With r²SCAN, we obtain for Gd8Nb7O28(PO4) (space group No. 5) a modulus of rigidity (G) of 47 GPa and a Young's modulus of 128 GPa. With r²SCAN, we obtain for CoGa7Si8O28 (space group No. 1) a modulus of rigidity (G) of 70 GPa and a Young's modulus of 177 GPa. With r²SCAN+D4, we obtain for La4N3 (space group No. 166) a modulus of rigidity (G) of 23 GPa and a Young's modulus of 63 GPa. With r²SCAN+rVV10, we obtain for Zr7N8 (space group P-1) a modulus of rigidity (G) of 156 GPa and a Young's modulus of 384 GPa. With r²SCAN, we obtain for Sc3Rh2Hg3 (space group No. 189) a modulus of rigidity (G) of 39 GPa and a Young's modulus of 104 GPa. Calculations on LiNiNbO4 (space group No. 95) with r²SCAN+U yield a modulus of rigidity (G) of 53 GPa and a Young's modulus of 138 GPa. With r²SCAN, we obtain for La4Sn5Si2 (space group No. 10) a modulus of rigidity (G) of 34 GPa and a Young's modulus of 86 GPa. Calculations on Er5GeS4 (space group No. 87) with r²SCAN yield a modulus of rigidity (G) of 60 GPa and a Young's modulus of 149 GPa. Calculations on La2Y3Ru2 (space group No. 15) with r²SCAN yield a modulus of rigidity (G) of 25 GPa and a Young's modulus of 64 GPa. With r²SCAN, we obtain for Ca2PtSi (space group No. 11) a modulus of rigidity (G) of 19 GPa and a Young's modulus of 52 GPa. With r²SCAN, we obtain for Pd2ZrGe (space group No. 194) a modulus of rigidity (G) of 56 GPa and a Young's modulus of 151 GPa. With r²SCAN, we obtain for In15SnO24 (space group No. 148) a modulus of rigidity (G) of 63 GPa and a Young's modulus of 167 GPa. Calculations on Hf3Pd4P3 (space group No. 62) with r²SCAN yield a modulus of rigidity (G) of 73 GPa and a Young's modulus of 195 GPa. Calculations on Ag2InGaTe4 (space group No. 82) with r²SCAN yield a modulus of rigidity (G) of 16 GPa and a Young's modulus of 42 GPa. Calculations on SrPt2As2 (space group No. 14) with r²SCAN yield a modulus of rigidity (G) of 32 GPa and a Young's modulus of 87 GPa. With r²SCAN+rVV10, we obtain for Sc4TaN5 (space group No. 194) a modulus of rigidity (G) of 189 GPa and a Young's modulus of 452 GPa. With r²SCAN, we obtain for Mn5Co6Al (space group Cmmm) a modulus of rigidity (G) of 126 GPa and a Young's modulus of 313 GPa. Calculations on CaCuSb (space group P63/mmc) with r²SCAN+rVV10 yield a modulus of rigidity (G) of 41 GPa and a Young's modulus of 101 GPa. Calculations on cubic sodium selenoantimonate (space group No. 217) with r²SCAN yield a modulus of rigidity (G) of 5 GPa and a Young's modulus of 14 GPa. With r²SCAN, we obtain for LiMo6S8 (space group No. 148) a modulus of rigidity (G) of 30 GPa and a Young's modulus of 79 GPa. With r²SCAN+rVV10, we obtain for Ba5Tl2I2 (space group Cmce) a modulus of rigidity (G) of 11 GPa and a Young's modulus of 27 GPa. With r²SCAN, we obtain for K8Li8Pb7AlF48 (space group No. 149) a modulus of rigidity (G) of 12 GPa and a Young's modulus of 32 GPa. Calculations on Cs3TaO4 (space group Pnma) with r²SCAN yield a modulus of rigidity (G) of 8 GPa and a Young's modulus of 21 GPa. With r²SCAN, we obtain for TiGeSe (space group No. 129) a modulus of rigidity (G) of 76 GPa and a Young's modulus of 186 GPa.